Ti4O7 [P-1] by r²SCAN0 => net magnetization 0.09 μB per atom
covellite CuS [P6₃/mmc] by revTPSS => net magnetization 0.00 μB per atom